{"formula": "Cu", "sg": "Fm-3m, #225", "case": "bismuth impurity atom on the (111) facet, substitutional Bi in the topmost Cu layer midway between close-packed steps (type B, triangular microfacet), Bi–Bi spacing 7.6 Å in the step direction, unreconstructed vicinal (332) with 11.7 Å terraces", "xc": "PBEsol", "remark": "converged only to about 0.04 eV", "change in the work function from the clean surface's [eV]": -0.16}